Pb3Pt3Eu2La (Amm2) by r²SCAN → asymmetry parameter of the electric field gradient at La 0.13, asymmetry parameter of the electric field gradient at Eu 0.49
Mn2Ba3S7 (I4/mmm) by r²SCAN with spin–orbit coupling → MAE per unit volume -0.31 MJ/m³, magnetocrystalline energy -0.27 meV per magnetic atom
Ca3SrTe4 (Cmmm), native Sr interstitial, in the growth regime where the defect forms most readily by r²SCAN+rVV10 with HSE06 band edges (remark: further charges may be stable) → ΔHf (EF = E_VBM + Eg/2) 1.63 eV
Sc3NiIr2 (Cmmm) by r²SCAN → Ir quadrupolar coupling constant CQ (absolute value) 149 MHz, maximum iridium nuclear quadrupole resonance (NQR) frequency 75.0 MHz
OsCs2Br2Cl4 (I4/mmm) by r²SCAN+rVV10 → mean net atomic charge of Cs from Bader analysis 0.86 e, mean net atomic charge of Os from Bader analysis 1.40 e, mean net atomic charge of Br from Bader analysis -0.47 e, mean net atomic charge of Cl from Bader analysis -0.55 e
Al3AuRh2 (P4/mmm) by r²SCAN → Au-site Vzz 6.15 ×10²¹ V/m², asymmetry parameter of the electric field gradient at Au 0.00, Au quadrupolar coupling constant CQ (absolute value) 81.4 MHz, maximum gold nuclear quadrupole resonance (NQR) frequency 40.7 MHz
Au2Lu (I4/mmm), 197Au Mössbauer resonance by r²SCAN → ΔEQ(Au) -1.45 mm/s, Au-site Vzz -13.6 ×10²¹ V/m², asymmetry parameter of the electric field gradient at Au 0.00
ZnIrCoTa (F-43m), 193Ir Mössbauer resonance by r²SCAN → ΔEQ(Ir) -0.14 mm/s, Ir-site Vzz -0.89 ×10²¹ V/m², asymmetry parameter of the electric field gradient at Ir 0.00